Simulation summary

monoclinic HfO2 (P21/c), vacancy of O, charge +1, spin 1/2, on the O site with 3 Hf at a mean 2.08 Å, about C1 symmetry, nucleus: O with 4 Hf at 2.11 to 2.29 Å, 6.03 Å from the atom with the most spin
functional: PBEsol on HSE06 geometries
¹⁷O Fermi contact term: -15.3 MHz
anisotropic ¹⁷O hyperfine coupling constant b (A∥ = a + 2b): -1.55 MHz
¹⁷O NQCC: -1.00 MHz
net spin within the atom's Voronoi cell: 0.012 electrons

alpha-quartz SiO2 (P3_221, trigonal), Pb_Si defect, charge +1, spin 1/2, about C1 symmetry, nucleus: O with 2 Si at 1.59 to 1.64 Å, 2.49 Å from the atom with the most spin
functional: r2SCAN on HSE06 geometries
remark: HSE06, which gave the structure, may spread the hole too far; in a test radical the isotropic part was over 25% off the all-electron value
¹⁷O Fermi contact term: -9.47 MHz
anisotropic ¹⁷O hyperfine coupling constant b (A∥ = a + 2b): -17.8 MHz

sapphire (Al2O3), O_i–O_i center, charge +2, spin 1, about C1 symmetry, nucleus: O with 4 Al at 1.87 to 1.99 Å, 2.41 Å from the atom with the most spin
functional: DD-PBE0 on HSE06 geometries
¹⁷O Fermi contact term: -7.08 MHz
anisotropic ¹⁷O hyperfine coupling constant b (A∥ = a + 2b): -5.75 MHz
¹⁷O NQCC: 1.90 MHz
net spin within the atom's Voronoi cell: 0.061 electrons

wurtzite ZnO, V_Zn defect, charge +1, spin 3/2, about C3v symmetry, nucleus: O with 3 Zn at 1.91 Å, 3.41 Å from the atom with the most spin
functional: DFT-HSE06
¹⁷O Fermi contact term: -6.78 MHz
anisotropic ¹⁷O hyperfine coupling constant b (A∥ = a + 2b): -5.59 MHz
¹⁷O NQCC: 1.07 MHz
nuclear quadrupole coupling asymmetry η: 0.00
net spin within the atom's Voronoi cell: 0.116 electrons
s contribution to the site's PAW-sphere spin magnetisation: 0.003 electrons